According to optB88-vdW//rev-vdW-DF2, the reaction Hf(NH3)Cl4* → Hf(HCl)(NH2)Cl3* on Hf/N-terminated HfN(100) (remark: this method puts whole depositions too far uphill; the program warned about an electronic state) has a ΔE of reaction with adsorbates at infinite separation of 1.56 eV.